Calculated properties

[OFR2] RhAl₆Ge₂ [No. 157], neutral aluminum vacancy (11-fold site), 54-atom cell, from the pure elements (remark: doubtful: it includes the strain energy of another functional's geometry): defect formation energy = 0.41 eV